Within r²SCAN, the O–Ta complex (O_i–Ta_Hf) in HfZrO4 (Pc) (polar orthorhombic phase, Hf and Zr in alternate (001) planes, charge +1, at a 3-fold site of O, C1 symmetry, local vibrational mode: the only one, mainly a stretch of O-O) is found to have a share of the mode's kinetic energy (on an O 1.44 Å from the defect's O) of 0.56 and a share of the mode's kinetic energy (on the defect's O) of 0.42.